Relaxed structures from a DFT study of interstitial H in amorphous Sn-Zn oxide (Sn:Zn = 1:1)

They can include metastable forms and reference structures, such as a clean host or a free molecule. Learned potentials proposed many of the starting structures, and made any amorphous part.

A periodic cell (HO93Sn31Zn31, charge -1), relaxed in r2SCAN:
156
Lattice="12.501 0 0 0 12.501 0 0 0 12.501" pbc="T T T"
O 1.193 11.754 0.036
Zn 2.717 0.505 0.113
O 10.303 3.789 0.239
O 7.014 3.93 0.218
Zn 1.273 9.71 0.227
Zn 5.154 3.193 0.339
O 5.692 1.236 0.439
Zn 10.86 9.083 0.368
O 1.417 7.085 0.613
Zn 4.614 10.546 0.621
O 3.326 2.328 0.784
Sn 11.87 2.534 0.84
Zn 2.276 3.937 0.806
O 11.177 0.468 0.88
O 0.408 4.222 1.12
Sn 7.191 0.049 1.167
O 4.586 7.178 1.227
O 8.781 5.701 1.337
O 8.553 1.617 1.373
Sn 8.626 3.643 1.357
O 2.876 9.471 1.359
O 11.148 7.001 1.481
O 12.159 9.963 1.527
Zn 6.443 6.821 1.641
O 7.673 8.326 1.563
O 6.273 10.75 1.624
O 3.667 12.177 1.696
Sn 0.258 11.992 1.801
O 0.873 1.47 1.903
O 8.786 11.548 1.948
Sn 0.295 6.003 2.051
Sn 2.888 7.537 2.121
Sn 4.451 1.339 2.437
O 5.168 3.242 2.406
O 2.439 5.466 2.388
Sn 9.945 0.651 2.593
Zn 9.379 7.222 2.622
O 10.948 2.454 2.69
Sn 7.714 9.905 2.824
Zn 3.071 10.712 2.884
O 6.342 0.646 2.955
O 0.971 7.614 3.135
O 8.215 3.759 3.297
O 6.299 5.951 3.346
Zn 11.329 9.646 3.301
O 9.522 9.075 3.367
O 1.409 11.503 3.385
O 11.353 11.85 3.409
O 11.69 5.199 3.499
Zn 0.353 2.194 3.636
Sn 6.248 4.061 3.869
O 3.283 8.193 4.04
Zn 9.77 4.608 4.11
Zn 2.919 4.771 4.147
O 3.854 1.189 4.35
O 4.359 10.772 4.278
O 9.175 1 4.389
O 1.426 3.526 4.475
O 9.133 6.458 4.461
O 6.677 8.737 4.475
O 7.75 11.085 4.514
Sn 7.221 0.517 4.757
Zn 7.193 6.847 4.847
O 6.541 2.44 5.034
O 4.546 4.323 5.036
O 12.429 9.572 4.983
Sn 0.239 11.725 5.037
Sn 1.266 7.837 5.113
Sn 0.112 4.857 5.249
O 0.264 1.199 5.284
Sn 4.707 9.018 5.274
O 10.798 3.877 5.555
O 1.961 5.891 5.584
Zn 8.124 9.611 5.711
Sn 3.79 12.125 5.733
O 12.121 6.819 5.796
Zn 4.433 2.486 5.892
Zn 10.231 7.009 5.96
Zn 10.029 0.706 6.147
O 5.742 0.004 6.212
O 7.063 5.401 6.194
O 1.883 11.419 6.172
O 5.124 7.452 6.399
O 11.326 11.718 6.506
O 2.388 8.425 6.608
O 9.638 8.756 6.629
O 8.05 0.752 6.668
Zn 1.297 2.139 6.656
Zn 5.135 5.269 6.747
Zn 7.292 2.71 6.819
Zn 11.304 9.752 6.754
O 4.206 10.36 6.829
O 3.161 1.291 6.856
O 0.407 3.985 7.069
O 5.496 3.238 7.369
Sn 10.803 3.654 7.546
O 7.474 10.057 7.502
Zn 1.827 5.418 7.637
O 10.697 1.65 7.717
O 8.719 3.582 7.706
O 10.165 5.748 7.661
Sn 2.197 10.095 7.712
Sn 6.937 11.917 7.789
Sn 8.106 5.516 7.912
Zn 3.942 7.651 7.901
O 0.275 9.604 8.042
O 3.852 5.754 8.204
Zn 11.945 0.262 8.315
O 7.758 7.31 8.58
O 0.951 1.597 8.661
Sn 8.887 8.903 8.661
Zn 2.886 1.017 8.835
O 2.379 3.738 8.892
O 10.014 10.605 8.893
O 2.745 11.552 9.015
O 0.94 6.371 9.131
O 3.318 8.991 9.084
O 8.158 0.107 9.2
Zn 5.548 2.996 9.211
O 6.679 4.846 9.207
Zn 11.435 6.293 9.189
O 10.707 8.12 9.29
O 5.615 11.746 9.313
O 11.493 4.022 9.415
Sn 11.766 9.801 9.828
O 12.446 11.692 9.785
Sn 8.963 1.96 9.867
O 4.235 1.752 10.012
Sn 0.724 3.192 9.964
Sn 4.155 10.532 10.043
Sn 3.413 4.97 10.065
O 6.878 2.158 10.38
O 7.994 9.603 10.418
H 9.363 4.405 10.607
Sn 9.011 11.348 10.628
O 8.982 5.288 10.814
Sn 5.689 0.625 10.93
O 3.2 6.797 10.853
O 9.98 0.568 10.962
Sn 6.896 5.117 11.128
Sn 1.156 6.839 11.102
O 0.622 8.843 11.106
O 4.931 4.386 11.213
O 11.801 6.062 11.232
O 1.831 4.509 11.326
Zn 11.879 0.066 11.393
O 0.166 2.032 11.526
O 4.906 9.431 11.509
O 10.696 10.489 11.52
O 4.106 11.924 11.557
O 7.332 12.04 11.727
Zn 4.653 7.581 11.838
O 6.552 6.886 11.893
O 9.63 7.898 12.045
Zn 7.791 8.454 11.99
Sn 10.214 6.041 12.409

A periodic cell (HO93Sn31Zn31, charge -1), relaxed in HSE06:
156
Lattice="12.501 0 0 0 12.501 0 0 0 12.501" pbc="T T T"
Zn 2.737 0.491 0.119
O 1.196 11.767 0.056
O 7.011 3.936 0.204
Zn 1.267 9.736 0.236
Zn 5.163 3.166 0.313
O 10.296 3.786 0.261
O 5.699 1.212 0.43
Zn 10.85 9.112 0.359
O 1.404 7.072 0.621
Zn 4.63 10.546 0.611
O 3.343 2.318 0.797
Sn 11.859 2.539 0.847
Zn 2.257 3.906 0.795
O 11.172 0.481 0.882
O 0.402 4.214 1.137
Sn 7.204 0.049 1.157
O 4.554 7.172 1.236
O 8.784 5.69 1.337
O 8.548 1.625 1.377
Sn 8.612 3.647 1.35
O 2.87 9.46 1.362
O 11.153 6.964 1.497
O 12.146 9.988 1.52
O 7.645 8.328 1.577
O 6.293 10.758 1.618
Zn 6.398 6.854 1.686
O 3.692 12.172 1.693
Sn 0.246 12.012 1.799
O 0.858 1.479 1.897
O 8.788 11.563 1.951
Sn 0.302 5.99 2.065
Sn 2.863 7.538 2.127
Sn 4.478 1.323 2.433
O 5.19 3.215 2.398
O 2.425 5.48 2.408
Sn 9.941 0.66 2.59
Zn 9.37 7.222 2.623
O 10.947 2.443 2.689
Sn 7.718 9.913 2.819
O 6.36 0.638 2.95
Zn 3.058 10.718 2.873
O 0.966 7.611 3.14
O 8.209 3.769 3.283
O 9.522 9.088 3.33
Zn 11.328 9.671 3.3
O 6.291 5.924 3.364
O 1.396 11.51 3.367
O 11.358 11.873 3.404
O 11.708 5.192 3.51
Zn 0.356 2.204 3.636
Sn 6.244 4.038 3.859
O 3.272 8.198 4.036
Zn 9.765 4.62 4.118
Zn 2.915 4.776 4.17
O 3.883 1.165 4.336
O 4.353 10.765 4.266
O 9.167 0.987 4.38
O 1.418 3.534 4.496
O 9.122 6.468 4.47
O 6.674 8.743 4.466
O 7.747 11.081 4.503
Sn 7.225 0.507 4.753
Zn 7.168 6.835 4.863
O 6.559 2.433 5.029
O 4.557 4.298 5.035
O 12.438 9.581 4.976
Sn 0.254 11.727 5.028
Sn 1.259 7.837 5.108
Sn 4.708 9.019 5.244
O 0.298 1.187 5.272
Sn 0.112 4.867 5.259
O 10.8 3.913 5.572
O 1.949 5.9 5.59
Zn 8.115 9.611 5.712
Sn 3.799 12.112 5.719
O 12.121 6.827 5.785
Zn 4.466 2.46 5.897
Zn 10.232 7.013 5.968
Zn 10.033 0.705 6.141
O 7.063 5.412 6.233
O 1.897 11.408 6.154
O 5.75 12.485 6.206
O 5.117 7.46 6.359
O 11.345 11.725 6.486
Zn 1.303 2.147 6.648
O 2.356 8.417 6.611
O 9.647 8.769 6.63
O 8.047 0.736 6.658
O 3.174 1.271 6.837
Zn 7.312 2.705 6.818
Zn 5.144 5.224 6.771
Zn 11.319 9.766 6.755
O 4.198 10.344 6.794
O 0.406 3.996 7.069
O 5.517 3.214 7.389
O 7.486 10.065 7.504
Sn 10.809 3.659 7.553
O 10.734 1.667 7.676
O 8.739 3.599 7.679
Zn 1.816 5.422 7.651
O 10.171 5.752 7.68
Sn 2.208 10.088 7.696
Sn 6.941 11.912 7.782
Sn 8.124 5.514 7.921
Zn 3.953 7.649 7.867
O 0.287 9.639 8.056
O 3.86 5.757 8.224
Zn 11.961 0.278 8.303
O 7.796 7.311 8.569
O 0.972 1.609 8.667
Sn 8.902 8.909 8.654
Zn 2.898 1.001 8.818
O 2.372 3.759 8.905
O 10.011 10.611 8.888
O 2.752 11.532 9.001
O 3.345 8.998 9.055
O 8.144 0.107 9.194
Zn 5.547 2.997 9.242
O 6.728 4.838 9.223
Zn 11.433 6.308 9.201
O 0.941 6.375 9.162
O 10.717 8.148 9.296
O 5.621 11.725 9.303
O 11.512 4.017 9.408
Sn 11.765 9.825 9.828
O 12.422 11.713 9.794
Sn 8.94 1.963 9.893
O 4.248 1.717 10.007
Sn 0.726 3.192 9.965
Sn 4.16 10.526 10.028
Sn 3.383 4.991 10.076
O 6.872 2.13 10.402
O 8.014 9.594 10.41
H 9.353 4.418 10.632
Sn 9 11.345 10.608
Sn 5.694 0.598 10.922
O 8.976 5.292 10.858
O 3.165 6.794 10.879
O 9.935 0.561 10.977
Sn 6.891 5.131 11.133
Sn 1.131 6.863 11.118
O 0.607 8.856 11.114
O 4.929 4.381 11.166
O 11.79 6.073 11.245
O 1.829 4.476 11.329
Zn 11.843 0.095 11.39
O 0.136 2.054 11.525
O 4.88 9.43 11.497
O 10.677 10.492 11.498
O 4.115 11.911 11.541
O 7.328 12.022 11.725
Zn 4.633 7.583 11.848
O 6.529 6.889 11.879
Zn 7.791 8.433 11.983
O 9.628 7.891 12.089
Sn 10.216 6.04 12.431

A periodic cell (HO93Sn31Zn31, charge -1), relaxed in r2SCAN:
156
Lattice="12.501 0 0 0 12.501 0 0 0 12.501" pbc="T T T"
O 1.201 11.578 0.065
Zn 5.113 3.142 0.251
Zn 1.19 9.567 0.272
O 5.738 1.168 0.353
Zn 10.635 9.214 0.432
Zn 4.632 10.808 0.558
O 10.127 4.424 0.722
O 7.788 5.746 0.737
O 1.227 6.908 0.709
O 11.21 0.333 0.833
O 3.346 2.341 0.833
Sn 11.989 2.481 0.797
Zn 2.366 4.056 0.938
Sn 7.28 0.089 1.131
Sn 8.377 3.685 1.203
O 0.464 4.181 1.329
O 4.657 7.307 1.284
O 8.618 1.661 1.369
O 2.687 9.265 1.435
O 6.341 10.785 1.521
O 10.714 7.05 1.592
O 12.024 9.877 1.597
O 3.628 12.146 1.62
Sn 0.264 11.898 1.797
O 0.929 1.371 1.857
Zn 6.444 6.912 1.864
O 7.801 8.279 1.942
Sn 12.379 5.99 1.991
O 8.823 11.562 1.984
Sn 2.858 7.351 2.151
Sn 4.464 1.315 2.341
O 5.33 3.208 2.285
O 2.868 5.334 2.372
Sn 10.011 0.667 2.568
O 11.087 2.376 2.655
Zn 3.061 10.599 2.78
O 6.37 0.678 2.912
Sn 7.612 10.001 2.916
Zn 9.283 7.445 2.981
O 8.156 3.977 3.146
O 0.955 7.247 3.212
Zn 11.257 9.706 3.399
O 1.443 11.462 3.367
O 11.382 11.842 3.445
Zn 0.415 2.174 3.577
O 11.5 5.177 3.576
O 6.242 6.065 3.619
Sn 6.179 4.129 3.798
O 9.443 9.295 3.785
O 3.228 8.108 4.069
Zn 9.673 4.624 4.157
Zn 2.909 4.778 4.209
O 4.327 10.714 4.192
O 3.89 1.211 4.263
O 9.242 1.055 4.372
O 1.374 3.555 4.469
O 6.651 8.788 4.54
O 7.647 11.207 4.557
Sn 7.268 0.666 4.734
O 9.024 6.476 4.659
O 6.696 2.596 5.007
O 0.011 9.537 4.983
Sn 0.305 11.723 5.018
O 4.559 4.299 5.068
Sn 1.3 7.772 5.14
Zn 7.078 6.826 5.249
Sn 4.713 8.969 5.239
O 0.307 1.195 5.254
Sn 0.061 4.854 5.265
Zn 8.375 9.622 5.562
Sn 3.822 12.116 5.608
O 10.694 3.915 5.691
O 1.946 5.84 5.673
Zn 4.495 2.464 5.877
O 12.106 6.79 5.858
O 5.723 0.137 6.129
Zn 10.032 0.612 6.122
Zn 10.201 6.901 6.148
O 1.951 11.398 6.133
O 5.224 7.354 6.361
O 11.412 11.727 6.518
Zn 1.356 2.121 6.603
O 7.277 5.26 6.643
O 2.495 8.404 6.597
O 8.07 0.814 6.671
Zn 7.354 3.196 6.744
O 9.81 8.752 6.655
O 3.204 1.282 6.778
Zn 11.461 9.719 6.764
O 4.319 10.372 6.755
Zn 5.19 5.21 6.872
O 0.411 3.96 7.092
O 5.494 3.249 7.348
O 7.578 10.065 7.304
Sn 6.879 11.855 7.615
Sn 10.916 3.664 7.67
Zn 1.817 5.405 7.712
Sn 2.308 10.09 7.673
O 10.602 1.585 7.817
O 10.187 5.655 7.871
Zn 4.079 7.647 7.917
O 0.398 9.578 8.067
O 8.797 3.43 8.183
Zn 12.059 0.182 8.3
O 3.816 5.785 8.281
O 7.804 7.441 8.431
O 1.027 1.544 8.548
Sn 8.187 5.538 8.518
Sn 8.956 9.014 8.545
Zn 3.042 1.083 8.765
O 10.194 10.64 8.863
O 2.806 11.608 8.923
O 2.469 3.706 8.993
O 3.464 9.041 9.044
O 8.251 12.335 8.977
Sn 8.988 1.662 9.216
Zn 5.654 3.115 9.203
O 0.823 6.256 9.201
O 5.659 11.767 9.238
Zn 11.361 6.354 9.317
O 6.482 4.889 9.412
O 10.687 8.167 9.354
O 11.541 3.665 9.576
Sn 11.848 9.781 9.844
O 0.057 11.659 9.817
O 7.112 1.981 9.918
O 4.402 1.869 9.989
Sn 0.869 3.015 10.027
Sn 4.157 10.63 10.039
Sn 3.405 5.048 10.173
O 7.992 9.784 10.197
O 10.076 0.758 10.623
O 8.749 5.549 10.616
Sn 9.13 11.409 10.569
Sn 5.827 0.663 10.829
O 3.037 6.875 10.932
O 0.563 8.744 11.147
Sn 1.015 6.698 11.189
O 11.575 6.144 11.338
O 6.247 7.177 11.328
Zn 12.025 0.027 11.423
O 1.754 4.54 11.385
Sn 6.818 5.293 11.373
O 4.112 12.109 11.441
O 4.801 4.618 11.512
Zn 7.58 8.457 11.473
O 10.718 10.584 11.527
O 0.882 1.708 11.559
O 4.793 9.584 11.583
O 7.501 12.133 11.664
H 11.061 2.704 11.907
Zn 4.479 7.721 11.907
O 9.356 8.115 12.084
O 7.047 3.466 12.247
Sn 9.809 6.202 12.311
Zn 2.527 0.644 12.481

A periodic cell (HO93Sn31Zn31, charge -1), relaxed in HSE06:
156
Lattice="12.501 0 0 0 12.501 0 0 0 12.501" pbc="T T T"
O 1.193 11.59 0.086
Zn 5.103 3.134 0.238
O 5.75 1.159 0.335
Zn 1.178 9.578 0.285
Zn 10.628 9.238 0.401
Zn 4.666 10.839 0.525
O 10.105 4.376 0.684
O 7.797 5.733 0.742
O 1.208 6.897 0.726
O 11.193 0.336 0.842
Sn 11.958 2.497 0.823
O 3.351 2.341 0.857
Zn 2.343 4.054 0.944
Sn 7.289 0.095 1.118
Sn 8.363 3.678 1.202
O 0.44 4.183 1.339
O 4.627 7.28 1.298
O 8.613 1.661 1.369
O 2.661 9.246 1.456
O 6.355 10.802 1.517
O 10.703 6.981 1.613
O 11.999 9.894 1.59
O 3.647 12.154 1.606
Sn 0.239 11.912 1.796
O 0.897 1.384 1.85
Zn 6.426 6.906 1.871
Sn 12.388 5.987 2.019
O 7.773 8.282 1.962
O 8.817 11.571 1.982
Sn 2.841 7.35 2.167
Sn 4.485 1.308 2.337
O 5.34 3.193 2.287
O 2.82 5.341 2.394
Sn 10 0.664 2.565
O 11.069 2.369 2.661
Zn 3.048 10.618 2.759
O 6.385 0.684 2.904
Sn 7.612 10.008 2.905
Zn 9.266 7.449 2.977
O 8.156 3.97 3.138
O 0.944 7.259 3.223
O 1.424 11.472 3.347
Zn 11.254 9.725 3.403
O 11.38 11.855 3.446
Zn 0.411 2.179 3.583
O 11.53 5.154 3.595
O 6.251 6.029 3.619
Sn 6.183 4.104 3.795
O 9.435 9.302 3.767
O 3.222 8.091 4.083
O 3.918 1.184 4.248
Zn 9.682 4.625 4.158
Zn 2.903 4.77 4.23
O 4.309 10.699 4.182
O 9.233 1.034 4.362
O 1.367 3.543 4.518
O 6.639 8.787 4.537
O 7.629 11.2 4.534
Sn 7.269 0.654 4.729
O 9.028 6.474 4.66
O 6.718 2.59 5.011
O 0.016 9.543 4.981
Sn 0.316 11.719 5.01
O 4.57 4.277 5.059
Sn 1.291 7.768 5.144
O 0.321 1.179 5.244
Zn 7.07 6.815 5.236
Sn 4.712 8.962 5.218
Sn 0.061 4.856 5.292
Zn 8.366 9.62 5.549
Sn 3.832 12.1 5.593
O 10.695 3.935 5.72
O 1.93 5.842 5.68
Zn 4.524 2.446 5.882
O 12.105 6.792 5.855
O 5.729 0.109 6.124
Zn 10.034 0.606 6.118
O 1.963 11.391 6.114
Zn 10.201 6.905 6.151
O 5.205 7.357 6.346
O 11.429 11.735 6.504
O 8.073 0.77 6.649
Zn 1.368 2.124 6.581
O 2.453 8.397 6.609
Zn 7.359 3.238 6.741
O 7.287 5.284 6.672
O 9.815 8.761 6.651
O 4.306 10.349 6.722
O 3.22 1.264 6.754
Zn 11.471 9.733 6.768
Zn 5.187 5.209 6.885
O 0.399 3.977 7.111
O 7.591 10.068 7.301
O 5.506 3.258 7.353
Sn 6.891 11.848 7.606
Sn 10.917 3.669 7.689
Zn 1.805 5.413 7.735
Sn 2.313 10.091 7.659
O 10.594 1.597 7.814
O 10.187 5.65 7.9
Zn 4.065 7.648 7.901
O 0.407 9.614 8.079
O 8.804 3.43 8.195
Zn 12.073 0.198 8.293
O 3.809 5.791 8.307
O 1.043 1.558 8.532
Sn 8.199 5.549 8.539
O 7.843 7.45 8.478
Sn 8.975 9.033 8.534
Zn 3.053 1.073 8.745
O 10.198 10.656 8.854
O 2.82 11.599 8.905
O 2.468 3.723 9.021
O 3.476 9.059 9.022
O 8.247 12.346 8.968
Sn 8.989 1.664 9.208
Zn 5.676 3.117 9.21
O 0.823 6.267 9.232
O 5.677 11.75 9.225
Zn 11.361 6.387 9.329
O 10.701 8.203 9.345
O 6.512 4.891 9.422
O 11.557 3.636 9.579
Sn 11.853 9.805 9.844
O 0.046 11.674 9.821
O 7.131 1.975 9.93
O 4.429 1.845 9.964
Sn 0.88 3.011 10.024
Sn 4.167 10.634 10.019
Sn 3.377 5.072 10.193
O 8.023 9.787 10.188
O 10.061 0.768 10.611
O 8.746 5.557 10.635
Sn 9.133 11.423 10.55
Sn 5.843 0.654 10.812
O 3.014 6.88 10.961
Sn 0.997 6.708 11.212
O 0.539 8.75 11.16
O 11.565 6.155 11.345
Zn 12.042 0.064 11.421
O 1.745 4.546 11.396
Sn 6.822 5.291 11.377
O 6.25 7.166 11.357
Zn 7.616 8.422 11.42
O 4.137 12.107 11.415
O 0.904 1.706 11.535
O 4.802 4.602 11.472
O 10.704 10.592 11.502
O 4.75 9.587 11.569
O 7.509 12.131 11.656
H 11.104 2.672 11.889
Zn 4.48 7.726 11.922
O 9.36 8.086 12.117
O 7.032 3.48 12.259
Sn 9.812 6.179 12.329
Zn 2.523 0.654 12.489

A periodic cell (HO93Sn31Zn31, charge -1), relaxed in r2SCAN:
156
Lattice="12.501 0 0 0 12.501 0 0 0 12.501" pbc="T T T"
O 1.38 11.61 0.141
O 10.33 3.831 0.293
Zn 10.853 9.261 0.273
Zn 1.322 9.598 0.307
Zn 2.752 0.509 0.383
O 5.836 1.145 0.386
Zn 5.192 3.11 0.405
O 11.179 0.445 0.724
O 8.343 5.557 0.672
O 1.386 7.008 0.668
Sn 11.945 2.549 0.783
Zn 2.57 4.06 0.835
Zn 4.578 10.528 0.802
O 3.406 2.209 1.11
O 0.604 4.147 1.119
Sn 7.266 12.437 1.137
Sn 8.517 3.524 1.158
O 8.615 1.518 1.272
O 4.562 7.344 1.275
O 12.096 9.925 1.542
O 10.952 6.582 1.603
O 2.767 9.423 1.601
O 6.386 10.614 1.572
Zn 6.404 7.011 1.665
O 7.881 8.305 1.729
Sn 0.248 11.953 1.729
O 0.886 1.407 1.835
O 3.88 12.074 1.839
O 8.85 11.476 1.993
Sn 0.288 5.888 2.103
Sn 2.866 7.481 2.218
O 5.525 3.159 2.385
Sn 9.993 0.634 2.518
Sn 4.681 1.303 2.525
O 2.451 5.442 2.485
O 11.051 2.385 2.635
Zn 9.47 7.376 2.706
O 6.523 0.49 3.02
Sn 7.728 9.945 2.983
Zn 3.054 10.729 3.012
O 8.328 3.839 3.099
O 6.321 6.014 3.24
O 0.941 7.541 3.183
Zn 11.33 9.679 3.361
O 1.413 11.598 3.374
O 11.379 11.842 3.354
Zn 0.463 2.242 3.55
O 11.817 4.946 3.58
O 9.523 9.159 3.666
Sn 6.372 4.155 3.918
Zn 9.86 4.534 4.063
Zn 2.888 4.74 4.227
O 3.333 7.986 4.158
O 9.303 1.046 4.327
O 3.898 1.173 4.342
O 9.243 6.419 4.403
O 6.676 8.735 4.515
O 4.28 10.648 4.466
O 1.459 3.428 4.692
O 7.779 11.124 4.741
Zn 7.285 6.793 4.773
Sn 7.412 0.639 4.937
O 6.475 2.421 4.987
O 4.539 4.34 4.987
O 0.004 9.601 4.998
Sn 0.271 11.739 5.017
O 0.091 1.25 5.242
Sn 1.308 7.827 5.168
Sn 0.116 4.853 5.399
Sn 4.652 8.882 5.426
O 10.746 3.692 5.663
O 7.115 5.031 5.661
O 1.966 5.89 5.664
O 12.115 6.846 5.713
Zn 8.23 9.505 5.726
Sn 3.902 12.222 5.73
Zn 10.559 1.464 5.753
Zn 4.627 2.571 5.931
Zn 10.186 6.86 6.051
O 2.006 11.521 6.128
O 5.861 0.057 6.315
Zn 1.369 2.196 6.532
O 5.445 7.347 6.49
O 2.583 8.644 6.537
O 11.505 11.746 6.563
O 8.233 1.412 6.657
Zn 7.47 3.396 6.709
Zn 5.133 5.328 6.676
O 9.698 8.677 6.686
O 3.283 1.406 6.824
Zn 11.266 9.832 6.783
O 4.547 10.381 7.016
O 0.451 3.998 7.182
O 5.589 3.527 7.388
O 7.218 9.465 7.54
O 10.446 5.774 7.642
O 10.713 1.689 7.733
Sn 10.659 3.799 7.738
Zn 1.976 5.15 7.704
Sn 2.127 10.265 7.71
Sn 6.318 11.235 7.765
O 0.289 9.568 8.026
O 3.761 5.787 8.245
Zn 12.044 0.26 8.251
O 8.737 3.434 8.282
Sn 6.005 7.834 8.498
Sn 8.762 1.403 8.625
O 0.986 1.621 8.551
O 7.875 7.045 8.605
O 7.974 11.972 8.6
Sn 9.059 8.634 8.695
Zn 3.027 1.326 8.814
Zn 2.919 7.44 8.751
O 10.082 10.418 8.794
O 2.779 11.805 8.875
O 2.609 3.551 9.039
Zn 11.605 6.276 9.11
O 1.091 6.544 9.078
Zn 5.832 3.034 9.156
O 2.896 9.242 9.257
O 10.825 8.043 9.439
O 11.552 4.026 9.501
O 5.5 11.48 9.547
H 8.788 5.917 9.696
O 7.109 1.744 9.803
O 12.477 11.696 9.802
Sn 0.761 3.166 9.921
Sn 11.831 9.796 9.853
O 4.466 1.893 10.05
O 5.731 4.875 9.984
O 9.819 0.587 10.187
Sn 3.651 4.825 10.266
Sn 3.757 10.734 10.278
O 8.035 9.442 10.358
Sn 8.917 11.278 10.359
O 8.875 5.498 10.588
O 3.205 6.807 10.768
Sn 5.795 0.603 10.879
O 1.668 4.626 11.139
Zn 11.579 0.191 11.205
O 11.773 6.058 11.194
Sn 1.15 6.7 11.168
O 0.55 8.784 11.215
O 0.115 1.988 11.447
Sn 7.049 5.303 11.417
O 10.59 10.641 11.43
O 7.435 11.968 11.642
O 4.045 12.176 11.607
O 4.415 9.524 11.685
O 6.464 7.126 11.908
Zn 4.544 7.632 11.873
Zn 7.895 8.485 12.092
O 4.14 4.529 12.2
O 9.72 7.929 12.156
O 7.044 3.507 12.271
Sn 10.172 5.98 12.3

A periodic cell (HO93Sn31Zn31, charge -1), relaxed in HSE06:
156
Lattice="12.501 0 0 0 12.501 0 0 0 12.501" pbc="T T T"
O 1.406 11.636 0.161
O 10.332 3.832 0.277
Zn 10.869 9.259 0.262
Zn 1.318 9.625 0.306
Zn 2.803 0.5 0.394
O 5.852 1.147 0.37
Zn 5.196 3.1 0.442
O 8.364 5.55 0.647
O 11.192 0.458 0.722
O 1.367 7.007 0.659
Sn 11.955 2.565 0.78
Zn 4.611 10.564 0.764
Zn 2.571 4.037 0.908
O 0.606 4.16 1.102
Sn 7.273 12.463 1.148
O 3.42 2.188 1.179
Sn 8.537 3.532 1.16
O 8.621 1.533 1.263
O 4.527 7.311 1.261
O 12.108 9.962 1.522
O 10.962 6.557 1.583
O 2.771 9.413 1.588
O 6.4 10.651 1.584
Zn 6.369 7.018 1.653
O 7.848 8.306 1.723
Sn 0.263 11.985 1.726
O 0.858 1.435 1.861
O 3.913 12.074 1.864
O 8.855 11.499 1.974
Sn 0.298 5.894 2.09
Sn 2.851 7.487 2.209
O 5.548 3.125 2.44
Sn 10.005 0.647 2.493
O 2.442 5.456 2.492
Sn 4.69 1.29 2.557
O 11.026 2.414 2.599
Zn 9.484 7.374 2.679
O 6.541 0.527 3.036
Sn 7.748 9.948 2.953
Zn 3.067 10.712 2.998
O 8.338 3.863 3.088
O 6.329 5.97 3.191
O 0.942 7.552 3.173
Zn 11.342 9.724 3.339
O 11.402 11.872 3.341
O 1.427 11.591 3.353
Zn 0.368 2.257 3.594
O 11.863 4.975 3.57
O 9.543 9.163 3.586
Sn 6.393 4.148 3.935
Zn 9.901 4.536 4.034
O 3.334 7.999 4.134
Zn 2.881 4.722 4.232
O 9.306 1.038 4.28
O 4.008 1.178 4.398
O 9.256 6.427 4.385
O 6.658 8.731 4.507
O 4.268 10.655 4.481
O 1.441 3.437 4.696
Zn 7.301 6.823 4.671
O 7.78 11.1 4.68
Sn 7.445 0.612 4.927
O 4.547 4.297 4.974
O 0.011 9.626 4.988
Sn 0.318 11.74 4.999
O 6.686 2.479 5.132
Sn 1.309 7.831 5.146
O 0.132 1.213 5.256
Sn 0.129 4.878 5.402
Sn 4.619 8.898 5.421
O 7.029 5.149 5.649
O 1.973 5.914 5.645
O 10.808 3.84 5.654
O 12.131 6.868 5.732
Zn 8.183 9.506 5.724
Sn 3.922 12.213 5.761
Zn 10.399 0.927 5.925
Zn 4.673 2.558 5.964
Zn 10.185 6.842 6.06
O 2.013 11.535 6.141
O 5.889 0.06 6.314
Zn 1.369 2.197 6.517
O 5.349 7.409 6.54
O 2.567 8.697 6.477
O 11.474 11.753 6.512
O 8.469 0.872 6.658
Zn 7.42 3.612 6.74
Zn 5.06 5.373 6.653
O 9.68 8.69 6.671
O 3.31 1.387 6.84
Zn 11.277 9.816 6.752
O 4.53 10.44 7.014
O 0.489 4.015 7.184
O 5.562 3.578 7.412
O 7.197 9.496 7.531
Sn 10.684 3.766 7.674
Zn 1.955 5.177 7.732
O 10.407 5.744 7.658
Sn 2.14 10.267 7.704
O 10.735 1.679 7.779
Sn 6.319 11.26 7.775
O 0.288 9.633 8.022
O 8.73 3.323 8.091
Zn 12.079 0.279 8.286
O 3.731 5.777 8.276
Sn 6.009 7.879 8.506
Sn 8.763 1.337 8.609
O 0.997 1.638 8.557
O 7.872 7.085 8.585
Sn 9.064 8.655 8.681
O 7.898 11.948 8.744
Zn 3.023 1.322 8.824
Zn 2.924 7.432 8.815
O 10.065 10.434 8.794
O 2.731 11.792 8.91
O 2.622 3.519 9.101
Zn 11.574 6.271 9.097
O 1.069 6.58 9.083
Zn 5.798 3.034 9.174
O 2.938 9.25 9.223
O 10.827 8.07 9.409
O 11.533 3.999 9.454
O 5.467 11.491 9.536
H 8.736 5.95 9.683
O 7.127 1.762 9.777
Sn 11.818 9.812 9.843
O 12.452 11.702 9.826
Sn 0.743 3.18 9.909
O 4.492 1.839 10.049
O 5.691 4.854 10.044
O 9.795 0.57 10.197
Sn 3.613 4.821 10.303
Sn 3.754 10.743 10.275
O 8.049 9.421 10.359
Sn 8.913 11.257 10.394
O 8.84 5.505 10.558
O 3.181 6.795 10.794
Sn 5.834 0.589 10.868
O 1.614 4.663 11.095
Zn 11.549 0.225 11.203
O 11.743 6.068 11.166
Sn 1.116 6.707 11.164
O 0.539 8.798 11.205
O 0.101 2.019 11.442
Sn 7.049 5.292 11.423
O 10.581 10.625 11.422
O 4.089 12.15 11.627
O 4.393 9.526 11.671
O 7.437 11.963 11.661
O 6.455 7.1 11.914
Zn 4.537 7.641 11.868
Zn 7.9 8.449 12.081
O 4.076 4.458 12.213
O 9.725 7.914 12.18
O 7.038 3.528 12.312
Sn 10.172 5.972 12.292
